{"compound": "In6S7", "space_group": "P2_1/m", "method": "PET-OMat-S (machine-learned potential)", "E_form [eV per atom]": -0.53}
{"compound": "ordered AlSe0.5S0.5", "system": "P atom occupying a Se lattice site (P_Se) in a sheet, on 1 of 9 sublattice sites", "method": "PBE+D3(BJ)", "remark": "doubtful", "total spin magnetic moment of the cell [Bohr magnetons]": 1}
{"compound": "monoclinic NaOH", "space_group": "P21/m", "system": "F substituting for O, 1 in 8", "method": "PBEsol", "theoretical max. energy gap near EF [eV]": 1.740, "theoretical highest occupied to lowest unoccupied eigenvalue gap [eV]": 0.000}
{"compound": "alpha-SnO", "space_group": "P4/nmm", "method": "LDA", "average DOS within approximately ±0.4 eV of the Fermi level [states/eV per atom]": 0.051}